Calculated properties

[r2SCAN+rVV10] LaTiO2Te (P4/mmm, no. 123) (remark: doubtful: it includes the strain energy of another functional's geometry): formation energy from the elements = -2.09 eV atom⁻¹
[r2SCAN+rVV10] SrPbTi2O6 (P4/mmm, no. 123) (remark: doubtful): effective mass of electrons = 0.66 mₑ